First-principles data

Q: What does DFT (r2SCAN) give for ε-Cu3Sn (100) [Pmmn] (8.5 Å thick film)?
A: The average nearest-neighbour interatomic distance is 2.601 Å, the z_max − z_min of the slab's atomic positions is 6.834 Å and the minimum nearest-neighbour distance is 2.552 Å.

Task: estimate the DFT (PBE) result for the (11-20) surface of 2H-CuGaO2 [P63/mmc] (4.5 Å film).
Answer: average nearest-neighbour interatomic distance 1.853 Å, z_max − z_min of the slab's atomic positions 3.107 Å and minimum nearest-neighbour distance 1.834 Å

Q: What does DFT (PBEsol) give for Pt2Ni2GeSi (11-20) [P3m1] (3.9 Å thick film)?
A: The average nearest-neighbour interatomic distance is 2.325 Å, the z_max − z_min of the slab's atomic positions is 2.352 Å and the minimum nearest-neighbour distance is 2.268 Å.

Q: What does DFT (PBEsol) give for a (001)-oriented film of Ag (metallic silver) (~10 Å thick, outermost Ag replaced by Fe)?
A: The average nearest-neighbour interatomic distance is 2.719 Å, the z_max − z_min of the atomic positions is 7.574 Å and the first-neighbor distance from a substitutional site to the film's host atoms is 2.682 Å.

Task: estimate the DFT (PBEsol) result for MgCd2Zn2Te5 (010) [Imm2] (4.5 Å thick film).
Answer: average nearest-neighbour interatomic distance 2.644 Å, z_max − z_min of the slab's atomic positions 3.391 Å and minimum nearest-neighbour distance 2.552 Å

Task: estimate the DFT (PBEsol) result for a (100)-oriented film of BaZn2Sn2 (~7 Å thick, outermost Ba replaced by Rb).
Answer: average nearest-neighbour interatomic distance 2.877 Å, z_max − z_min of the atomic positions 5.490 Å and first-neighbor distance from a substitutional site to the film's host atoms 3.753 Å

Q: What does DFT (r2SCAN) give for the (001) surface of MoRuNi [C2/m] (12.0 Å film)?
A: The average nearest-neighbour interatomic distance is 2.518 Å, the z_max − z_min of the slab's atomic positions is 10.18 Å and the minimum nearest-neighbour distance is 2.457 Å.

Q: What does DFT (PBEsol) give for the (001) surface of rock-salt AgCl [Fm-3m] (5.4 Å film)?
A: The average nearest-neighbour interatomic distance is 2.660 Å, the z_max − z_min of the slab's atomic positions is 3.005 Å and the minimum nearest-neighbour distance is 2.660 Å.

Task: estimate the DFT (PBE) result for the (11-20) surface of AgSnSe2 (silver tin diselenide) [R-3m] (8.1 Å thick film).
Answer: average nearest-neighbour interatomic distance 2.633 Å, z_max − z_min of the slab's atomic positions 6.325 Å and minimum nearest-neighbour distance 2.495 Å

Q: What does DFT (PBEsol) give for CsCl-type AuMg (110) (13.8 Å thick film)?
A: The average nearest-neighbour interatomic distance is 2.794 Å, the z_max − z_min of the slab's atomic positions is 11.63 Å and the minimum nearest-neighbour distance is 2.749 Å.

Task: estimate the r2SCAN+D3(BJ) result for a free-standing 2D crystal of Hf3Zr2S9Se [Cm] (1 monolayer).
Answer: average nearest-neighbour interatomic distance 2.554 Å, z_max − z_min of the atomic positions 3.112 Å, a-axis lattice constant 3.668 Å and b lattice parameter 31.73 Å

Q: What does DFT (PBEsol) give for B20 RuGe (001) [P213] (9.7 Å thick film)?
A: The average nearest-neighbour interatomic distance is 2.454 Å, the z_max − z_min of the slab's atomic positions is 8.051 Å and the minimum nearest-neighbour distance is 2.435 Å.